First-principles data

| Crystal | Symmetry | System | Method | Remark | Result |
|---|---|---|---|---|---|
| bare W(110) versus amorphous Si3N4 with 4.3 NH2 and 4.3 NH per nm² | - | initial uptake of methoxo(methyl)bis(methylcyclopentadienyl)hafnium after the inhibitor acetylacetone (enol) (100 Pa; a layer with a one-molecule gap in each cell wherever it stays), precursor at 10 Pa | transition-state theory on r2SCAN+rVV10 (no better than guessing on published processes) | this method missed its lab check on sticking probabilities; first steps on ideal surfaces, not a film's selectivity; one patch of a glass that a learned potential made; the slab has a lower form; this approach missed its lab check on selectivity; uptake on W(110) may be too low | log10 of the uptake rate on W(110) over that on Si3N4 (150 °C) 8.5 |
| gas-phase dissociative ionization e⁻ + ZnF(acac) → ZnF + acac⁺ (rearranged) + 2 e⁻ | - | acac: acetylacetonato | B2GP-PLYP-D3(BJ)//ωB97X-D3(BJ) | not checked against measurements | thermochemical threshold energy at 0 K 12.50 eV |
| wurtzite GaN in which Zn replaces 6.25% of the cations and 2.08% of the N sites are left vacant for charge compensation | - | 0 GPa, Ga45Zn3N47 quasirandom supercell, single configuration | r2SCAN+rVV10 | not checked against measurements | static permittivity perpendicular to c (at fixed strain) 9.80; static permittivity along c (at fixed strain) 10.65 |
| the gas-phase protolysis Rh(C2H4)2Cp + HCl → Rh(C2H4)2Cl + CpH | - | - | ωB97M-V//ωB97X-D3(BJ) | - | Eckart tunneling factor at the highest transition state (100 °C) 1.1; Eckart tunneling factor at the highest transition state (200 °C) 1.1; Eckart tunneling factor at the highest transition state (300 °C) 1.1; Eckart tunneling factor at the highest transition state (400 °C) 1 |
| HfF4(s) | C2/c | etch reaction HfF4(s) + 4 CH3OH(g) → Hf(OCH3)4(g) + 4 HF(g) | HSE06-D3(BJ)//r2SCAN+rVV10 | only r2SCAN+rVV10 has a lab check's verdict | overall reaction energy per atom removed 4.08 eV |
| hydroxylated (101) surface of α-cristobalite SiO2, 4.9 OH nm⁻², all single silanols | - | reaction O-SiCl3* + H2O + H2O → O-SiCl2(OH)* + HCl + H2O (co-reactant's ligand exchange; following O-H* + SiCl4 → O-SiCl3* + HCl; the grafted Si is bonded to one O of the surface), 1.63 nm² supercell | transition-state theory on HSE06-D3(BJ)//r2SCAN+rVV10 | r2SCAN+rVV10 missed its lab check on barriers; a higher saddle may lie on the way; the products lie above the transition state | log10 of the rate constant of crossing the barrier in s⁻¹ (from the adsorbed state, 100 °C) 3.8; log10 of the rate constant of crossing the barrier in s⁻¹ (from the adsorbed state, 200 °C) 5.4; log10 of the rate constant of crossing the barrier in s⁻¹ (from the adsorbed state, 300 °C) 6.5; log10 of the rate constant of crossing the barrier in s⁻¹ (from the adsorbed state, 400 °C) 7.2 |
| polar orthorhombic (Pca21) ZrO2 with B on 6.25% of the cation sites and compensating vacancies on 1.56% of the O sites | - | stress-free, one quasi-random Zr30B2O63 cell | PBEsol | not checked against measurements | Hill bulk modulus 193 GPa; Hill shear modulus 88 GPa |
| surface-fluorinated wurtzite ZnO(10-10), θ(F) = 11.9 nm⁻² | - | reaction Zn(HCOO)* + F* + HCOOH(g) → Zn(HCOO)2* + HF(g) at a top Zn atom (originally bonded to 4 F and 1 O), 1.34 nm² supercell | rev-vdW-DF2//r2SCAN+rVV10 | not checked against measurements; the surface is metastable, as it has a lower form | reaction energy of the ligand's uptake -0.42 eV |
| elementary step AlCl4* + * → AlCl3* + Cl* on Al3Ta(110) with Al termination | - | - | rev-vdW-DF2 | this method missed its lab check | activation barrier from the adsorbed reactant 0.05 eV |
| fcc Ir | Fm-3m, No. 225 | Sc_{Ir} | PBEsol | this method missed its lab check | relaxation volume 2.7 Å³; slope of the formation energy with tensile biaxial strain in the (111) plane -97 meV/%; slope of the formation energy with tensile strain under uniaxial stress along [100] -28 meV/% |
| the reactant complex of the gas-phase ligand exchange IrCl(CO)3 + Al(CH3)3 → Ir(CH3)(CO)3 + Al(CH3)2Cl | - | singlet | r2SCAN-D4//ωB97X-D3(BJ) | not checked against measurements | enthalpy at 298 K relative to the separated reactants -50.8 kJ/mol |
| gas-phase ion-pair formation e⁻ + MoCpH → MoCp⁺ + H⁻ + e⁻ | - | - | r2SCAN-D4//ωB97X-D3(BJ) | not checked against measurements; a ground state's spin is unsure | thermochemical threshold energy at 0 K 8.23 eV |
| splitting of the silicon model compound Si(OH)3-SiH3 at the Si-Si bond by the HF2⁻ anion in water | - | associative pathway, 6 additional explicit waters, etchant concentration 1 mol/L | LC-ωPBE-D3(BJ)/SMD//B3LYP-D4 | this method missed its lab check | Gibbs energy barrier at 25 °C (largest rise from the reactants or any minimum reached first) 80.6 kJ/mol; log10 of the Eyring rate per bond in s⁻¹ (25 °C, 1 mol/L of etchant) -1.3 |
| the aqueous cleavage of the Hf-N bond of Hf(OH)3-NH2 (a cluster model of the oxidised surface of a nitride of Hf) by HCl | - | 3 further explicit waters, etchant at 1 mol/L, its parts already together, a path on which the metal first binds the new group | LC-ωPBE-D3(BJ)/SMD//B3LYP-D4 | this method missed its lab check; the change with temperature is unreliable; the metal has fewer neighbors than in many solids, so may react far more easily than its film; the metal may hold too few waters; ωB97M-V's barriers on metals are below measured ones | log10 of the Eyring rate per bond in s⁻¹ (80 °C, 1 mol/L of preassociated etchant) 3.3 |
| pair of neutral Ar and In atoms in vacuum | - | lowest-lying state found, classical elastic scattering, repulsive part of the interaction, vs. relative kinetic energy | scalar-relativistic PBE0 | not checked against measurements | momentum-transfer cross section (at 100 eV) 4.43 Å²; momentum-transfer cross section (at 300 eV) 2.59 Å²; momentum-transfer cross section (at 1000 eV) 1.36 Å²; momentum-transfer cross section (at 3000 eV) 0.665 Å² |
| transfer of one H atom from adsorbed cyclo[CH(CH2CH3)CH2CH2CH2CH2] to the surface, giving cyclo[C(CH2CH3)CH2CH2CH2CH2]*, on the aluminum-terminated (100) facet of RuAl | - | - | harmonic transition-state theory on RPBE//rev-vdW-DF2 | the reactant is unbound in this method, so this means little | log10 of the forward rate constant in s⁻¹ (200 °C) -7.2; log10 of the forward rate constant in s⁻¹ (300 °C) -3.8; log10 of the forward rate constant in s⁻¹ (400 °C) -1.5 |
| breakup of free RuO2(OH)2⁺ into the OH⁺ fragment ion and its neutral partner RuO2(OH) | - | - | ωB97M-V//ωB97X-D3(BJ) | not checked against measurements | dissociation energy at 0 K 5.41 eV |
| AlH(CH3)F* dissociation to AlH(CH3)* + F* on the IrAl(110) surface exposing both Al and Ir | - | - | r2SCAN+rVV10//rev-vdW-DF2 | the same calculation in rev-vdW-DF2 missed its lab check; a bond is so stretched that an adsorbate may be little more than its pieces; the saddle has no imaginary mode on a rigid slab | activation barrier from the adsorbed reactant 1.08 eV |
| one Li adatom on free-standing 1L 1H-MoS2 with one substitutional Re (Re_Mo) | - | - | r2SCAN+rVV10 | this method missed its lab check | binding energy (at its deepest site, against the free atom, positive if bound) 2.11 eV; energy relative to the free atom (at the transition state for passing through) 1.17 eV; energy relative to bulk Li (at its deepest site) -0.49 eV; energy relative to bulk Li (at the transition state for passing through) 2.79 eV; energy relative to an adatom on the pristine sheet (at its deepest site) -0.21 eV; energy relative to an adatom on the pristine sheet (at the transition state for passing through) 3.07 eV |
| the gas-phase dissociation AlH2Br⁻ → AlH2⁻ + Br | - | - | ωB97M-V//ωB97X-D3(BJ) | not checked against measurements | dissociation energy at 0 K 3.92 eV |
| the reaction CuCl* → Cu* + Cl* on Al-terminated θ-CuAl2(001) precovered with 6.8 CH3 per nm² | - | 1.46 nm² cell | rev-vdW-DF2 | this method missed its lab check on clean surfaces' barriers; the surface itself rearranges; the layer rearranges into a higher form than its reference, and a lower one may exist; an adsorbed state may be short-lived; the saddle has no imaginary mode on a rigid slab | activation barrier from the adsorbed reactant 0.51 eV |
| SiO adsorbed on Si-terminated tetragonal MoSi2(112) | - | - | rev-vdW-DF2 | this method missed its lab check on binding energies; the surface itself rearranges | harmonic free energy of adsorption at 10 Pa (200 °C) -1.23 eV; harmonic free energy of adsorption at 10 Pa (300 °C) -0.98 eV; harmonic free energy of adsorption at 10 Pa (400 °C) -0.74 eV |
| Nb on Hf's site beside a vacancy of S in free-standing monolayer 1T-HfS2 | - | - | HSE06 | depends on the cell's size; a lower bound, as the guest's own compounds aren't counted; not checked against measurements | formation energy when neutral (Hf-rich, with Nb from bcc Nb) 2.74 eV; formation energy when neutral (S-rich, with Nb from bcc Nb) 0.08 eV |
| hydroxylated α-Al2O3 substrate, (0001) face, bridging OH site density 15.3 nm⁻² | - | reaction O-MoF5* + H2O → O-MoF4(OH)* + HF (co-reactant's ligand exchange; following O-H* + MoF6 → O-MoF5* + HF; the grafted Mo is bonded to one O of the surface), 1.37 nm² supercell | rev-vdW-DF2//r2SCAN+rVV10 | r2SCAN+rVV10 missed its lab check on barriers; the saddle may be that of another motion | activation barrier (from the adsorbed state) 0.75 eV; transition-state energy (relative to the separated reactants) 0.08 eV; reverse barrier (from the adsorbed products) 0.70 eV |
| Mo(NH3)Cl_ads → MoCl_ads + NH3_ads on Mo2N(001) (β phase, Mo/N surface termination) | - | - | harmonic transition-state theory on RPBE//rev-vdW-DF2 | the program warned about an electronic state | log10 of the backward rate constant in s⁻¹ (300 °C, per site at unit coverages) 2.6 |
| the B20 CoSi(001) / 7.8 O atoms per nm² / B20 CoSi(001) junction | - | listed from the bottom up, close-packed rows parallel | r2SCAN | an idealized interface; a lower structure may exist | net Bader charge per area of the O -13.0 e/nm² |
| gas-phase dissociative electron attachment e⁻ + Rh(CO)(CNMe) → Rh(CO) + CNMe⁻ (as loosely held pieces) | - | CNMe: methyl isocyanide | CCSD(T)//ωB97X-D3(BJ) | not checked against measurements | thermochemical threshold energy at 0 K 2.01 eV |
| clean (0001) surface of ruthenium | - | HfCl4 adsorbed on a full inhibitor layer of methanesulfonic acid (bound by MeSO3H → CH3SO3* + ½ H2; 5.7 per nm²), less one molecule per cell,, surface cell area 1.57 nm² | transition-state theory on r2SCAN+rVV10 | not checked against measurements; a better pose may have been missed; the inhibitors move aside, over an unknown barrier; with estimated vibrations | Arrhenius activation energy of molecular desorption (250 °C) 1.31 eV; log10 of the prefactor of molecular desorption in s⁻¹ (250 °C) 17.0; log10 of the rate constant of molecular desorption in s⁻¹ (150 °C) 1.3; log10 of the rate constant of molecular desorption in s⁻¹ (250 °C) 4.4; log10 of the rate constant of molecular desorption in s⁻¹ (350 °C) 6.4 |
| BaIrIn2 | Cmcm | r2SCAN structure, axes a < c < b | r2SCAN | - | ballistic conductance per area (across the (111) plane) 0.392 ×10¹⁵ S/m² |
| second intermediate in the aqueous cleavage of the Si-O bond of Si(OSiH3)2(OH)-OSiH3 (a cluster model of SiO2) by acetic acid | - | 3 further explicit waters, etchant at 1 mol/L, associative path; at this point: adduct | B3LYP-D4/C-PCM | - | Si-O distance (bond to the leaving group) 1.863 Å |
| orthorhombic Pca2₁ Hf0.5Zr0.5O2 | - | (001)-oriented film, ε = -3% (biaxial), one Hf16Zr16O64 special quasirandom structure, monodomain, x1 along the long cell axis, x3 along P referenced to fluorite | LDA | not checked against measurements; functionals disagree widely | piezoelectric constant d33,f of a clamped film (along its normal) -1.65 pm/V |
| tetragonal Si2W | I4/mmm, No. 139 | unsupported 0.39-nm-thick nanosheet with (001) faces, made, 3-atomic-layer slab, both surfaces Si-terminated, unrelaxed spacing of 1.29 Å to the subsurface W layer, T = 300 K, transport along [110] | RPBE on rescaled r2SCAN geometries | not checked against measurements; a lower magnetic state may have been missed | ballistic conductance per width 7.09 G₀/nm; ballistic conductance per cross-sectional area 1.40 ×10¹⁵ S/m²; ratio to the bulk's ballistic conductance per area 10.5; ratio to the bulk's conductivity (at the same constant relaxation time) 8.69 |